a single Mn adatom on Cu(110) under 1.5% of biaxial tension / transition-state theory on r²SCAN+rVV10 (remark: not checked against measurements; the prefactor is assumed, and may be tenfold off) / rate per path of exchange with a surface atom (25 °C): 9.1e+07 s⁻¹ / rate per path of exchange with a surface atom (100 °C): 6.7e+08 s⁻¹ / rate per path of exchange with a surface atom (250 °C): 6.5e+09 s⁻¹ / rate per path of exchange with a surface atom (400 °C): 2.3e+10 s⁻¹
single tungsten adatom on aluminum (111) subjected to 1.5% in-plane biaxial compression / transition-state theory on PBEsol (remark: not checked against measurements; the adatom is metastable, as it's lower once it enters or rearranges the surface; the prefactor is assumed, and may be tenfold off) / rate per path of exchange with a surface atom (25 °C): 53 s⁻¹ / rate per path of exchange with a surface atom (100 °C): 11000 s⁻¹ / rate per path of exchange with a surface atom (250 °C): 5.3e+06 s⁻¹ / rate per path of exchange with a surface atom (400 °C): 1.8e+08 s⁻¹
cobalt adatom on rhodium (110) / transition-state theory on RPBE with PBEsol's prefactor (remark: the same calculation in r2SCAN+rVV10 missed its lab check on barriers; the prefactor is assumed, and may be tenfold off) / rate per path of exchange with a surface atom (25 °C): 2.4 s⁻¹ / rate per path of exchange with a surface atom (100 °C): 600 s⁻¹ / rate per path of exchange with a surface atom (250 °C): 330000 s⁻¹ / rate per path of exchange with a surface atom (400 °C): 1.1e+07 s⁻¹
titanium adatom on iridium (110) / transition-state theory on PBEsol (remark: the same calculation in r2SCAN+rVV10 missed its lab check on barriers; the prefactor is assumed, and may be tenfold off) / rate per path of exchange with a surface atom (25 °C): 0.0014 s⁻¹ / rate per path of exchange with a surface atom (100 °C): 1.6 s⁻¹ / rate per path of exchange with a surface atom (250 °C): 4800 s⁻¹ / rate per path of exchange with a surface atom (400 °C): 410000 s⁻¹